the reaction RuCl2(CO)3* → RuCl(CO)3* + Cl* on Ru/Si-terminated CsCl-type RuSi(110) precovered with 10.3 H per nm², 0.97 nm² cell by rev-vdW-DF2 -> Ru-Cl distance in the transition state (breaking bond) 3.05 Å, magnitude of the transition state's imaginary frequency (rigid slab) 99 cm-1, net Bader charge on the adsorbate in the transition state -0.87 e, zero-point correction to the forward barrier 0.00 eV
the reaction RuCl4* → RuCl3* + Cl* on Al-terminated RuAl(100) precovered with 14.9 Al per nm², 1.07 nm² cell by rev-vdW-DF2 (remark: the saddle has no imaginary mode on a rigid slab; the layer is metastable; the saddle is mainly another motion than the bond's breaking) -> Ru-Cl distance in the transition state (breaking bond) 2.42 Å, net Bader charge on the adsorbate in the transition state -3.25 e, zero-point correction to the forward barrier -0.01 eV